{"formula": "α-PbF2", "sg": "Pnma", "case": "(001) surface, 7.8 Å film", "xc": "PBE", "ionization potential (IP) [eV]": 6.6}